Simulation summary

Calculations on the gas-phase dissociative electron attachment e⁻ + BMeF → BMe + F⁻ with B2GP-PLYP-D3(BJ)//ωB97X-D3(BJ) (remark: not checked against measurements) yield a thermodynamic threshold energy at 0 K of 2.69 eV.
With rev-vdW-DF2, we obtain for the band of the O-H stretch of OH bonded to Si (2 modes per cell) at the reacting site before the step O-H* + Hf(NEtMe)4 → O-Hf(NEtMe)3* + HNEtMe on OH-terminated α-cristobalite SiO2(101) with 4.9 single Si-OH groups per nm² (supercell cross-section 1.6 nm²) (remark: not checked against measurements) an IR band intensity per simulation cell (electric field along the surface normal) of 6.0 km/mol.
With hybrid DFT (HSE06), we obtain for V_C in 4H-SiC (P63mc) (4H polytype, charge +1, spin 1/2, on the quasi-cubic site of C, about Cs symmetry, nucleus: C with 4 Si at 1.85 to 1.90 Å, 1.85 Å from the atom with the most spin, mean of 2 alike) an A(¹³C) principal value (smallest in magnitude) of 19.1 MHz, a middle principal component of the carbon-13 HFC tensor (ordered by magnitude) of 19.2 MHz, a ¹³C hyperfine principal value Azz (largest in magnitude) of 28.8 MHz and a core spin-polarisation contribution to the ¹³C Fermi contact term of -2.76 MHz.
Calculations on the etch step (*Si)2(*SiF)Si• + NF3(g) → (*Si)2(*SiF)SiF + NF2(g) (the dangling bond taking F from NF3) on fluorine-passivated Si(100)-2×1 surface with one fluorine atom on each dimer atom (supercell cross-section 1.18 nm²) with HSE06-D3(BJ)//r2SCAN+rVV10 with a CCSD(T) cluster correction (remark: not checked against measurements) yield a pre-reaction adsorption energy (negative = favorable) of -0.13 eV, a net energy change from isolated reactants to isolated products of -3.24 eV, a relative energy of the adsorbed product state (separated reactants = 0) of -3.34 eV and an energy required to desorb the volatile reaction product of 0.10 eV.
Calculations on Li2PdAl (F-43m) with r2SCAN + Boltzmann transport (remark: this method missed its lab check) yield a ρph(295 K) of 7.47 micro-ohm cm, a ρph(373 K) of 9.76 micro-ohm cm and a ρph(673 K) of 18.3 micro-ohm cm.
Calculations on a vacancy of O next to a vacancy of Sr in tetragonal SrTiO3 (I4/mcm) (charge 0, on the O site with 2 Ti at 1.96 Å and 4 Sr at 2.67 to 2.85 Å, atom: O with 2 Ti at 1.91 to 1.96 Å and 3 Sr at 2.74 to 2.81 Å, 2.8 Å from the defect) with r2SCAN ΔSCF (remark: such values missed their lab check) yield an O 1s XPS chemical shift vs. the equivalent site in the defect-free crystal of 0.15 eV, an O 1s binding energy minus its site-averaged value in the defect-free lattice of 0.16 eV, an O 1s BE shift due to initial-state effects, relative to the same lattice site in the pristine bulk of 0.19 eV and a final-state term of the O 1s CLS (referenced to the equivalent site in the defect-free bulk) of -0.04 eV.
With LAK ΔSCF on r2SCAN geometries, we obtain for a Ga atom (neighbours O at 1.89, 1.96, 2.04 and 2.07 Å; H at 1.52 Å; nearest metal Ga at 2.86 Å; 1.52 Å from the defect) at interstitial H (charge -1; as H on metal; nearest metals Ga at 1.5 Å, Ga at 2.9 Å, Ga at 2.9 Å, Ga at 3.0 Å and Ga at 3.3 Å) in amorphous Ga2O3 (remark: not checked against measurements; a learned potential made the glass; usually not the lowest form at this charge; without the cell's charged background, about 0.2 eV higher per unit of positive charge) a Ga 2p XPS binding energy shift vs. the mean over Ga atoms in the defect-free film of -0.81 eV.
With DFT (r2SCAN), we obtain for a Zn atom (bonded to 4 O and 1 H; to 4 O without the defect; 1.94 Å from the defect) at an O vacancy holding one H (charge -1; as H on metal; the missing O was bonded to 1 In, 1 Ga and 2 Zn; nearest metals Zn at 1.6 Å, Zn at 1.9 Å, Ga at 2.2 Å, In at 2.6 Å and Ga at 3.0 Å) in amorphous InGaZnO4 (cooled at 3 K/ps) (remark: not checked against measurements; a learned potential made the glass; metals trap two of the electrons, and in HSE06 such forms are almost never as stable as charge +1; without the cell's charged background, about 0.2 eV higher per unit of positive charge; with the core hole its sign may differ) a Zn 1s binding energy shift without final-state effects, relative to the Zn average in the defect-free film of 0.28 eV and an initial-state ΔBE(Zn 1s) vs. the same atom without the defect of 0.30 eV.
Calculations on the F_O–H_i center in baddeleyite-type HfO2 (charge-state-specific ground-state geometry) with DD-r2SCAN (remark: not checked against measurements) yield a lowest principal value of the force dipole tensor at defect charge q = -2, Fermi level at the top of the valence band (positive when it dilates the crystal) of 2.4 eV, a P2 (principal elastic dipole components ordered P1 ≤ P2 ≤ P3, positive = expansive), q = -2, EF = E_VBM of 6.7 eV and a P_max(q = -2, EF = E_VBM), largest eigenvalue of the elastic dipole tensor (positive = expansion) of 17.5 eV.
Calculations on Ba-alloyed SrTiO3 perovskite with 1 Ba on the Sr sublattice per 4 formula units (coherent (111) film in the Pm phase at +2% in-plane strain) with r2SCAN+rVV10 (remark: not checked against measurements; for one orientation of the dopants) yield a strain energy relative to the unstrained cell of 47.9 meV per formula unit and an average in-plane stress σ_avg (> 0 for tension) of 6.1 GPa.
With ωB97M-V/SMD//B3LYP-D4 with no outer waters, we obtain for the aqueous conversion of [Co(C2O4)(H2O)4] (octahedral, quartet, ligand bound by 2 carboxyl O) to [Co(C2O4)(H2O)3] (trigonal bipyramidal, quartet, ligand bound by 2 carboxyl O) (balanced by liquid water; ligand, in any protonation state: oxalate) (remark: not checked against measurements) a standard Gibbs energy change (ΔG°, 25 °C) of 22.7 kJ mol⁻¹.
With r2SCAN+rVV10, we obtain for a single Cu adatom on one layer of pseudomorphic W on Ru(0001) (remark: this method missed its lab check on metal adatoms; the added element's arrangement is assumed) an Eb of the adatom relative to the free atom (negative = bound) of -4.122 eV.
Calculations on the reaction MoCl5 → MoCl4* + Cl* on TiN (100), bare (cell footprint 1.16 nm², gas pressure set to 10 Pa) with transition-state theory on rev-vdW-DF2//r2SCAN+rVV10 (remark: this method missed its lab check on sticking probabilities; the product can fall back, so it assumes a further step that takes 1 s) yield a log10 of the net rate per site in s⁻¹ at 150 °C, ignoring competing reactions of 2.5, a log10 of the net rate per site in s⁻¹ at 250 °C, ignoring competing reactions of 2.8, a log10 of the net rate per site in s⁻¹ at 350 °C, ignoring competing reactions of 2.4 and a log10 of the net rate per site in s⁻¹ at 450 °C, ignoring competing reactions of 2.1.
Calculations on a neutral Co atom interacting with a neutral Pd atom in vacuum (unrestricted formalism, lowest electronic state obtained) with scalar-relativistic CCSD(T) (remark: unlike r2SCAN's) yield a N↑ − N↓ at 1.4 Å separation of 1.
Calculations on a Ga atom (bonded to 4 O; 2.43 Å from the defect) at interstitial H (charge +1; as a hydroxyl; nearest metals Ga at 2.4 Å, Ga at 2.6 Å, In at 2.7 Å, Ga at 2.9 Å and Ga at 3.6 Å) in amorphous In-Ga oxide (In:Ga = 1:5) with DFT (r2SCAN) (remark: such values missed their lab check; a learned potential made the glass) yield a NQCC C_Q for Ga-71 of -21.6 MHz and a quadrupolar asymmetry parameter ηQ of 0.19.
Calculations on the anatase phase of TiO2 ((100) epilayer, biaxial strain -0.5%, SG Imma) with DFT (PBEsol) (remark: not checked against measurements) yield a strain energy relative to the unstrained cell of 1.6 meV per formula unit and an average in-plane stress σ_avg (> 0 for tension) of -1.5 GPa.